According to DFT (r2SCAN), In6Pd6Ca [#71] has a worst-axis resistivity scaling figure of merit ρ_0 × λ of 19.7 ×10⁻¹⁶ Ω m².
At the DFT (r2SCAN) level, NiMgLa2Ca [#123] shows a worst-axis resistivity scaling figure of merit ρ_0 × λ of 19.7 ×10⁻¹⁶ Ω m².
According to DFT (r2SCAN), Sc3AsTe2 [#15] has a worst-axis resistivity scaling figure of merit ρ_0 × λ of 31.9 ×10⁻¹⁶ Ω m².
According to DFT (r2SCAN), SnZnCuZr [#47] has a worst-axis resistivity scaling figure of merit ρ_0 × λ of 17.7 ×10⁻¹⁶ Ω m².
At the DFT (r2SCAN) level, Sr2Pt3CuZn4 [P-4m2] shows a worst-axis resistivity scaling figure of merit ρ_0 × λ of 27.2 ×10⁻¹⁶ Ω m².
According to DFT (r2SCAN), Pt4Pd7Ta [#2] has a worst-axis resistivity scaling figure of merit ρ_0 × λ of 15.4 ×10⁻¹⁶ Ω m².
At the DFT (r2SCAN) level, AuCoSc2 [#123] shows a worst-axis resistivity scaling figure of merit ρ_0 × λ of 15.2 ×10⁻¹⁶ Ω m² and a spin polarisation of the current of 66 %.
At the DFT (r2SCAN) level, ZrScN [#187] shows a worst-axis resistivity scaling figure of merit ρ_0 × λ of 57.7 ×10⁻¹⁶ Ω m².
According to DFT (r2SCAN), IrFe3Hf4 [#47] has a worst-axis resistivity scaling figure of merit ρ_0 × λ of 22.0 ×10⁻¹⁶ Ω m².
At the DFT (r2SCAN) level, Ir5RhLa8 [#82] shows a worst-axis resistivity scaling figure of merit ρ_0 × λ of 29.0 ×10⁻¹⁶ Ω m².
At the r2SCAN+rVV10 level, PtBa2P2 [#12] shows a worst-axis resistivity scaling figure of merit ρ_0 × λ of 198 ×10⁻¹⁶ Ω m².
At the DFT (r2SCAN) level, Pd4Sc5Si6 [#71] shows a worst-axis resistivity scaling figure of merit ρ_0 × λ of 61.2 ×10⁻¹⁶ Ω m².